Computed values

| Formula | Case | Method | Remark | Result |
|---|---|---|---|---|
| Co₂Si on GaN (0001) | - | DFT-r2SCAN | - | interface energy 2.22 J/m^2 |
| Pd(111) on PdCoO2(01−12) (delafossite structure) | - | r²SCAN+rVV10 | - | ideal work of separation (W_sep) 2.18 J/m^2; metal–substrate work of adhesion W_a (not exceeding 2σ_metal) 2.18 J/m^2; Young contact angle θ_Y 81 degrees; film–substrate separation 1.89 Å |
| Pm-3m Sr3BiN(100) on Cmcm MgTi2O5(110) | - | r²SCAN+rVV10 with HSE06 band edges | - | barrier height for holes going from Sr₃BiN to MgTi₂O₅ 4.07 eV; barrier height for electrons going from MgTi₂O₅ to Sr₃BiN 0.35 eV |
| orthorhombic LaRh (010) contact to rhombohedral Al₂O₃ (0001) | - | r²SCAN+rVV10 with HSE06 band edges | this method failed a lab check: a barrier's change between two metals on one substrate | E_c − E_F at the interface 3.53 eV; E_F − E_v at the interface 4.67 eV |
| ErAu₂ on 3C-SiC (110) | - | r²SCAN with HSE06 band edges | this method failed its lab check; 4f levels left out | E_c − E_F at the interface 0.74 eV; E_F − E_v at the interface 1.49 eV |
| trigonal Ag₂F (01-11) contact to tetragonal CsN₃ (112) | - | r²SCAN+rVV10 with HSE06 band edges | this method failed a lab check: a barrier's change between two metals on one substrate | E_c − E_F at the interface 3.22 eV; E_F − E_v at the interface 2.18 eV |
| film of rhombohedral GaBO₃ (10-14) on orthorhombic KAuO₂ (011) | - | r²SCAN+rVV10 with HSE06 band edges | - | barrier height for holes going from GaBO₃ to KAuO₂ -2.29 eV; barrier height for electrons going from KAuO₂ to GaBO₃ 1.12 eV |
| hexagonal Sc₅Si₃ (10-10) on top of tetragonal AlInP₂ (100) [zincblende (110)] | - | r²SCAN+rVV10 | - | shortest distance across the interface 2.65 Å; potential step due to the interface dipole -1.20 eV |
| cubic ScAl₃ (111) on top of trigonal NiTe₂ (0001) | - | r²SCAN+rVV10 | - | separation work 1.24 J/m^2; shortest distance across the interface 2.75 Å; work function of ScAl₃ minus that of NiTe₂ -0.32 eV |
| AlₓGa₁₋ₓAs (x = 0.6875)/InₓAl₁₋ₓP (x = 0.625) grown on Al₀.₈₇₅Ga₀.₁₂₅As(110) | - | HSE06 + SOC | - | barrier height for electrons going from Al₀.₆₈₇₅Ga₀.₃₁₂₅As to In₀.₆₂₅Al₀.₃₇₅P -0.083 eV; barrier height for holes going from Al₀.₆₈₇₅Ga₀.₃₁₂₅As to In₀.₆₂₅Al₀.₃₇₅P 0.229 eV; calculated band gap of Al₀.₆₈₇₅Ga₀.₃₁₂₅As 1.968 eV; calculated band gap of In₀.₆₂₅Al₀.₃₇₅P 2.115 eV |
| Sc₂Pt on ZnSe (001) | - | r²SCAN with HSE06 band edges | this method failed its lab check | E_c − E_F at the interface 0.80 eV; E_F − E_v at the interface 1.49 eV |
| FeB4 on AlN(10-10) | - | DFT-r2SCAN | - | interface energy 2.16 J/m^2 |
| tetragonal MnAl (001) on top of tetragonal HgCdTe₂ (001) [zincblende (100)] | - | r²SCAN+rVV10 | this method failed a lab check: work of separation | separation work 1.59 J/m^2 |
| AuIn₂ on GaAs (100) | - | DFT-r2SCAN | - | interface energy 0.71 J/m^2 |
| fcc Cu (110) on top of rhombohedral AlF₃ (01-12) | - | r²SCAN+rVV10 | this method failed a lab check: work of separation | separation work 0.42 J/m^2 |
| D88 Ti₅Si₃ (10-10) on top of C-type Dy₂O₃ (110) | - | r²SCAN+rVV10 | this method failed a lab check: work of separation | separation work 2.15 J/m^2 |
| amorphous Si₀.₆Mg₀.₄O₁.₆/GaN | - | dielectric-dependent PBE0 | a learned potential made the glass | calculated E_g,ins 8.004 eV |
| tetragonal Pt₂Si (112) on top of tetragonal AlInP₂ (112) [zincblende (110)] | - | r²SCAN+rVV10 | - | shortest distance across the interface 2.34 Å; potential step due to the interface dipole 0.69 eV |
| amorphous AlGaO₃/Ge | - | dielectric-dependent PBE0 | a learned potential made the glass; this method failed its lab check | calculated E_g,ins 5.827 eV |
| KTaO₃/SrₓPb₁₋ₓZrO₃ (x = 0.5) grown on Ba₀.₅Ca₀.₅Zr₀.₅Sn₀.₅O₃(001) | - | a dielectric-dependent hybrid + SOC | this method failed a lab check: barrier for electrons | barrier height for electrons going from KTaO₃ to Sr₀.₅Pb₀.₅ZrO₃ 1.490 eV |
| ReSi on Si (111), with segregated Zn | - | r²SCAN with HSE06 band edges | this method failed its lab check | E_c − E_F at the interface 0.38 eV; E_F − E_v at the interface 0.73 eV |
| phosphorus replacing germanium at the interface between Y₃Ge₅(0001) and Ge(111) | 1.2×10¹⁴ per cm² | DFT-HSE06 | an idealized interface; the same calculation in r2SCAN failed its lab check | E_seg (from bulk Ge) -0.60 eV; ΔE_seg (Y₃Ge₅ bulk → interface) 0.48 eV; partition energy ΔE_part (Y₃Ge₅ − Ge) -1.09 eV |
| orthorhombic Sb₂S₃ (100) on top of cubic IrP₃ (110) | - | r²SCAN+rVV10 | - | separation work 1.07 J/m^2; shortest distance across the interface 2.10 Å; potential step due to the interface dipole 0.33 eV |
| MgGa₂ on AlGaN₂ (0001) | - | r²SCAN with HSE06 band edges | this method failed its lab check | E_c − E_F at the interface 1.93 eV; E_F − E_v at the interface 2.26 eV |